DFT results

HSE06 predicts that a (100) film of LaZnSbO (about 8 Å thick (on the ordered crystal's own axes), with Bi for the outermost Sb) has a calculated band gap of 0.87 eV.

PBE0@PBE predicts that a (0 0 1) slab of cotunnite-type ZrO2 (#62) (6.5 Å slab) has a calculated band gap of 6.26 eV. Experimentally, bulk ZrO2 (phase not stated) has a band gap of 5.8 eV.

PBEsol gives CuSe2 (Pnnm) a calculated band gap of 0.00 eV. When CuSe2 (phase not stated) is measured, the band gap is 0 eV (a metal, no gap).

revPBE+D3(BJ) predicts that Na4Au2SbAs (#38) has a calculated band gap of 0.26 eV.

PBE gives a (1 1 0) slab of SrCu2N2 (#10) (7.5 Å slab) a calculated band gap of 0.00 eV.

HSEsol gives NaLiTaNbO6 (#146) a calculated band gap of 4.61 eV.

WC gives RuCuAl4 (#129) a calculated band gap of 0.00 eV.

PW91 predicts that a freestanding sheet of HfSeS (#8) (2 monolayers) has a calculated band gap of 0.97 eV.